formula  case  method  remark  result
TiN (100), bare  reaction [C4H4N]* + Mo(CO)6 → [C4H4N]Mo(CO)5* + CO at a full inhibitor layer of pyrrole (bound by pyrrole → C4H4N* + ½ H2; 3.9 per nm²), 1.78 nm² cell  optB88-vdW//r²SCAN+rVV10  not checked against measurements; an unconfirmed saddle  transition-state energy (relative to the separated reactants) 0.51 eV; activation barrier (from the adsorbed state) 1.21 eV
amorphous HfO$_2$ surface bearing 6.7 OH groups per nm²  reaction Hf(NEtMe)4 → Hf(NEtMe)3* + NEtMe* (Hf(NEtMe)4 = tetrakis(ethylmethylamido)hafnium), 1.19 nm² cell, gas at 10 Pa  transition-state theory on HSE06-D3(BJ)//r²SCAN+rVV10  r2SCAN+rVV10 missed its lab check on sticking probabilities; crowded by its periodic images; includes a rearrangement of the surface; one patch of a glass that a learned potential made; the product can fall back, so it assumes a further step that takes 1 s; with estimated vibrations  log10 of the net rate per site in s⁻¹, ignoring competing reactions (150 °C) -14.5; log10 of the net rate per site in s⁻¹, ignoring competing reactions (250 °C) -11.9; log10 of the net rate per site in s⁻¹, ignoring competing reactions (350 °C) -12.0; log10 of the net rate per site in s⁻¹, ignoring competing reactions (450 °C) -13.2
amorphous SiO$_2$ surface bearing 4.1 OH groups per nm²  reaction [C4H9O3P]H* + Ru(EtCp)(dmpd) → [C4H9O3P]Ru(EtCp)* + Hdmpd (Ru(EtCp)(dmpd) = (2,4-dimethylpentadienyl)(ethylcyclopentadienyl)ruthenium) at a full inhibitor layer of butylphosphonic acid (bound by BuPO3H2 + OH* → PC4H10O3* + H2O; 3.4 per nm²), 1.45 nm² cell, gas at 10 Pa  transition-state theory on rev-vdW-DF2//r²SCAN+rVV10  not checked against measurements; one patch of a glass that a learned potential made; the separated products may be too high; the slab has a lower form; with estimated vibrations  log10 of the rate constant of desorption of the gaseous product in s⁻¹ (250 °C) 5.1